Calculated properties

Formula; Space group; Case; Theory; Remark; p-projected spin magnetization within the atom's PAW sphere [electrons]
monoclinic HfO2; P21/c; Co on Hf's site, charge 0, spin 5/2, about C1 symmetry, nucleus: O with 1 Co at 1.85 Å and 2 Hf at 2.09 to 2.16 Å, 1.85 Å from the atom with the most spin; HSE06 hybrid DFT; a lower, rearranged state exists; 0.262